Computed values

CdAl2Se2Te2 (Ama2), C2 order with 50% unlike pairs by PET-OMAD-S (machine-learned potential) -> bulk elastic modulus 33 GPa
KTlCl$_2$ (P$\bar{3}$m1, no. 164) by PBE -> bulk elastic modulus 18 GPa
MgAl (R$\bar{3}$m, no. 166) by MEAM (force field) -> bulk elastic modulus 50 GPa
MnCoNi$_6$ (Pmm2, no. 25) by PET-OMat-S (machine-learned potential) -> bulk elastic modulus 155 GPa
ScAlO$_3$ (Cm, no. 8) by rigid-ion Morse (force field) -> bulk elastic modulus 176 GPa [lab value: ScAlO3 (orthorhombic perovskite, Pnma): bulk modulus 232 GPa (298 K)]
K2CdZnBi2 (P-6m2) by PBEsol -> bulk elastic modulus 21 GPa
Ti$_3$MoSi$_4$ (Pm, no. 6) by PET-MAD-S 1.6 (machine-learned potential) -> bulk elastic modulus 156 GPa
ordered CdS$_{0.25}$Se$_{0.5}$Te$_{0.25}$ (P3m1, no. 156) by PBE -> bulk elastic modulus 43 GPa